1. Y4ZnSi3 [Pmm2], oxygen in an interstitial position (O_i): r2SCAN O–host binding energy for a single guest atom 4.92 eV, change in cell volume induced by one extra oxygen atom 6.2 Å3, net cell magnetic moment change ΔM for one added O atom -0.40 Bohr magnetons
2. KV3O8 [P21/m]: r2SCAN high-frequency dielectric constant ε_∞ (r2SCAN) 4.22
3. LuGaO3 [P63cm]: r2SCAN elastic shear modulus 87 GPa, Young's modulus E 225 GPa
4. Na2AgGdBr6 [R-3]: HSE06 calculated minimum direct band gap 4.55 eV
5. Sc2TaB6 [P6/mmm], (30-32) facet: r²SCAN+rVV10 surface formation energy 3.42 J/m^2
6. Cu2SiSe3 [Cc]: HSEsol calculated VBM–CBM gap 1.52 eV
7. Cd7Zn8SnTe12Se4 [P1], gap: HSE06, wavelength: 589, thickness: 500: an independent-particle absorption spectrum with spin-orbit coupling (r²SCAN, with HSE06's shift) calculated optical absorption edge minus bandgap (with SOC) 0.69 eV, refractive index at 589 nm including spin-orbit coupling 3.23, double refraction at a wavelength of 589 nm with spin-orbit effects included 0.245
8. Ag4Sb2O5 [Pnna]: HSE06 calculated VBM–CBM gap 2.91 eV
9. Zr3Ti2Al3 [P63/mcm], (10-10) facet: r2SCAN surface formation energy 1.84 J/m^2
10. N3SO2F [Cc], arsenic incorporated on the sulfur sublattice (AsS): r²SCAN+rVV10, against HSE06's band edges donor ionization energy ΔE_D from the conduction band edge 5.18 eV, acceptor level above the VBM 2.36 eV, depth of the defect's deepest level from the nearer band edge 2.36 eV, defect emission peak energy 2.71 eV, classical carrier capture barrier ΔE_b 1.85 eV
11. Co2Ga2Ge [P-3m1], (01-12) facet, treated as non-magnetic: r2SCAN E_vac − E_F 4.78 eV
12. Nd8YCr7O24 [P-1]: r²SCAN+U K_0 186 GPa
13. Pd2B [Pnnm], (110) facet: r2SCAN (remark: on (110), with the saddle 0.76 eV below the gas) kinetic barrier to dissociative adsorption of H2S gas with the r2SCAN meta-GGA 0.00 eV
14. CsCl-type LaZn [Pm-3m], (211) surface: r2SCAN (remark: on (211), N next to La, H to La and Zn) DFT-r2SCAN energy of side-by-side NH3 dissociation products -1.89 eV
15. Al2S3 [Cc]: r2SCAN K_0 39 GPa
16. NbCoSi [Pnma]: r2SCAN heat of formation -0.69 eV atom⁻¹
17. Hf2ZnN [P63/mmc], (0001) facet: RPBE non-dissociative N2 adsorption energy with the RPBE functional -1.87 eV
18. Y3GaO [Cmcm], (110) facet: r2SCAN surface formation energy 1.14 J/m^2
19. Zr30Sn18Si5Sb [R-3m]: r2SCAN net magnetization 0.00 μB per atom
20. weberite-type Sm3TaO7 [Cmcm], (121) facet: r2SCAN surface formation energy 1.30 J/m^2
21. Ru3Al2Ge [P-3m1]: r2SCAN K_0 232 GPa
22. Tl2CdSnTe4 [I-42m]: r²SCAN+rVV10 ρ 7.31 g/cm^3, ΔE vs. competing phases -17 meV atom⁻¹, atomisation energy per atom 2.82 eV atom⁻¹
23. Li4Fe3GaO8 [R-3m]: r²SCAN+U+rVV10 elastic shear modulus 84 GPa, Young's modulus E 209 GPa
24. GeNbTe6 [C2/m], (20-1) facet: r²SCAN+D4 surface formation energy 0.18 J/m^2
25. ZnBeS2 [R3m], nitrogen incorporated on the sulfur sublattice (NS): the study of a defect (r²SCAN, against HSE06's band edges, with one trapped carrier's self-interaction removed) E_form (mid-gap Fermi level, growth conditions favoring the defect) 1.09 eV, formation energy of the defect on its preferred site (Fermi level at midgap, most favourable chemical potentials) 1.09 eV
26. Ho3AlN [Pm-3m]: r2SCAN atomic volume 21.0 Å^3/atom
27. Mg4Ag2Ga5 [P2/m], (102) facet: r2SCAN E_vac − E_F 4.09 eV
28. Y2SnSe [I41/amd]: HSE06 calculated VBM–CBM gap 0.00 eV
29. Pd3Au5 [P-4m2]: r2SCAN net magnetization 0.00 μB per atom
30. PbNb6Te8 [P-3]: r²SCAN+rVV10 elastic shear modulus 49 GPa, Young's modulus E 121 GPa
31. Ca3N2 [P-3m1], (0001) facet: r2SCAN surface formation energy 0.36 J/m^2
32. ZnIn3AsSe4 [P1]: G₀W₀@r²SCAN (with r²SCAN's spin-orbit coupling added) calculated G0W0+SOC direct band gap 1.80 eV, calculated ΔE_g (direct minus fundamental, SOC-corrected G0W0) 0.00 eV